Task: estimate the WC result for an atomically thin sheet of BiSbSe₂Te.
Answer: ionization energy 5.79 eV

Q: What does GFN1-xTB (tight binding) give for ordered W₀.₇₅Mo₀.₂₅S₂ [P6̄m2, hexagonal]?
A: The volume is 17.1 Å³ per atom.

Q: What does LDA+SOC give for PbPtS₄ [P3̄m1, trigonal] (keeping the SnPtS₄ lattice)?
A: The calculated band gap is 0.00 eV.

Task: estimate the r2SCAN meta-GGA result for Co3Cu4Pt [P3m1].
Answer: magnetic moment 0.69 μB per atom